First-principles data

rev-vdW-DF2 gives H2O adsorbed on Rh(111) precovered with 7.9 O per nm² (1.01 nm² cell) (remark: the layer rearranges into a higher form than its reference, and a lower one may exist; the search may have missed a lower arrangement of the layer) a q_Bader(ads) of 0.13 e, a change in surface work function after adsorption of -0.55 eV and a maximum harmonic vibrational wavenumber of the adsorbate of 3596 cm⁻¹.
rev-vdW-DF2 predicts that atomic H adsorbed on Si-terminated CoSi2(111) precovered with 2.0 Co(Cp) per nm² (slab area 1.49 × 10⁻¹⁴ cm² per cell) has a q_Bader(ads) of -0.41 e, a change in surface work function after adsorption of -0.04 eV and a maximum harmonic vibrational wavenumber of the adsorbate of 1567 cm⁻¹.
rev-vdW-DF2 gives adsorbed SiCl₂F on Ni/Si-terminated NiSi(111) a q_Bader(ads) of -0.28 e, an adsorption-induced work function shift Δφ for a surface area of 1.16 nm² per adsorbate of 0.37 eV and a maximum harmonic vibrational wavenumber of the adsorbate of 839 cm⁻¹.
r2SCAN+rVV10 predicts that InMe3 adsorbed on a free monolayer of MoS2, with one top S in 16 missing (intact molecule, surface coverage 0.72 nm^-2) has a total Bader charge summed over the adsorbate atoms, net of nuclear charge of -0.02 e and a vacuum level shift upon adsorption of 0.11 eV.
r2SCAN+rVV10 gives B₂H₆ adsorbed on OH-terminated amorphous InGaZnO₄ (6.9 OH nm⁻²) (intact molecule, surface coverage 0.86 nm^-2) (remark: one small patch, and a learned potential made the glass; the surface is metastable, as it has a lower form; at best metastable, as a reacted form is lower in r2SCAN+rVV10) a total Bader charge summed over the adsorbate atoms, net of nuclear charge of 0.02 e and a vacuum level shift upon adsorption of 0.03 eV.
rev-vdW-DF2 predicts that Co(CH₂CHCH₂)(CO) adsorbed on the Co(0001) surface has a q_Bader(ads) of -0.74 e, an adsorption-induced work function shift Δφ for a surface area of 0.85 nm² per adsorbate of -0.63 eV and a maximum harmonic vibrational wavenumber of the adsorbate of 3070 cm⁻¹.
rev-vdW-DF2 predicts that Mo(HF)NF₃ adsorbed on the Mo/N-terminated (001) surface of β-Mo₂N (remark: some starts fell apart, so it may be short-lived) has a q_Bader(ads) of -1.57 e, an adsorption-induced work function shift Δφ for a surface area of 1.08 nm² per adsorbate of 0.77 eV and a maximum harmonic vibrational wavenumber of the adsorbate of 3039 cm⁻¹.
r2SCAN+rVV10 predicts that GaMe3 adsorbed on fluorinated β-Ga2O3(010), with 2.9 terminal F and 8.7 bridging F per nm² (coverage 0.73 per nm², intact) (remark: partly dissociated, with a bond stretched by over 18%; the surface is metastable, as it has a lower form; at best metastable, as a reacted form is lower in r2SCAN+rVV10) has a total Bader charge summed over the adsorbate atoms, net of nuclear charge of 0.37 e and a vacuum level shift upon adsorption of -1.23 eV.
rev-vdW-DF2 predicts that chain-C6 adsorbed on Si-terminated IrSi(011) (axes b < a < c) (chain-C6: a chain of bare carbon atoms) has a q_Bader(ads) of -1.81 e, an adsorption-induced work function shift Δφ for a surface area of 1.57 nm² per adsorbate of 0.37 eV and a maximum harmonic vibrational wavenumber of the adsorbate of 2047 cm⁻¹.
r2SCAN+rVV10 predicts that SO₂ on Ru(0001) precovered with 0.25 ML O in hcp sites, (2×2) cell (intact molecule, surface coverage 0.99 nm^-2) has a total Bader charge summed over the adsorbate atoms, net of nuclear charge of -0.52 e and a Φ(with adsorbate) − Φ(without adsorbate) of 0.68 eV.
rev-vdW-DF2 gives RuO₄/Al-terminated RuAl(100) with an Ru precoverage of 22.3 nm⁻² (slab area 1.07 × 10⁻¹⁴ cm² per cell) (remark: the program warned about an electronic state; it may split as it lands; the layer is metastable) a q_Bader(ads) of -1.86 e, a change in surface work function after adsorption of 0.47 eV and a maximum harmonic vibrational wavenumber of the adsorbate of 667 cm⁻¹.
r2SCAN+rVV10 predicts that SiH₃(NiPr₂) on OH/H-terminated Si(100)-(2×1), one of each per dimer, with the OH groups all on one side of the dimer row (intact molecule, surface coverage 0.85 nm^-2) has a total Bader charge summed over the adsorbate atoms, net of nuclear charge of 0.06 e and a vacuum level shift upon adsorption of -0.36 eV.
r2SCAN+rVV10 gives pyridine adsorbed on bare Cu2O(111) (intact molecule, surface coverage 0.81 nm^-2) a total Bader charge summed over the adsorbate atoms, net of nuclear charge of 0.10 e and a vacuum level shift upon adsorption of -1.27 eV.
rev-vdW-DF2 gives SiHBr adsorbed on the W(110) surface a q_Bader(ads) of -0.46 e, an adsorption-induced work function shift Δφ for a surface area of 1.14 nm² per adsorbate of 0.09 eV and a maximum harmonic vibrational wavenumber of the adsorbate of 1596 cm⁻¹.
r2SCAN+rVV10 gives SiMe3(OMe) adsorbed on bare Cu(111) (intact molecule, surface coverage 1.14 nm^-2) a total Bader charge summed over the adsorbate atoms, net of nuclear charge of -0.05 e and a Φ(with adsorbate) − Φ(without adsorbate) of -1.15 eV.
r2SCAN+rVV10 predicts that Hf(MeCp)2Me(OMe) adsorbed on amorphous Al2O3 with 7.2 OH per nm² (intact molecule, surface coverage 0.45 nm^-2) (remark: one small patch, and a learned potential made the glass; the surface is metastable, as it has a lower form; a bond of the surface opens) has a total Bader charge summed over the adsorbate atoms, net of nuclear charge of -0.08 e and a vacuum level shift upon adsorption of -0.14 eV.